RuAl (Pm-3m), interstitial Br, most stable site, Br next to 2 Al and 4 Ru, host Al displaced off the lattice sites by r2SCAN → net Bader charge of bromine -0.80 e, V_Bader(Br) 15.5 Å3